Formula  Symmetry  Case  Theory  Remark  Result
cubic BAs  F-43m  Cr on B's site, in its lowest form at each charge  DD-r²SCAN  not checked against measurements  triply degenerate eigenvalue of the elastic dipole tensor (q = +1, E$_F$ = E$_v$, > 0 for dilatation of the crystal) 14.3 eV
SiHI$_2$(ads) on Si-terminated t-WSi$_2$(112) (Br precoverage = 6.4 nm⁻²)  -  1.24 nm² cell  RPBE//rev-vdW-DF2  the same calculation in rev-vdW-DF2 missed its lab check on clean surfaces; the surface itself rearranges; the layer rearranges into a higher form than its reference, and a lower one may exist; an adsorbed state may be short-lived; the layer has a lower arrangement that the search missed  weakening of adsorption relative to the clean surface (positive if weaker) 1.94 eV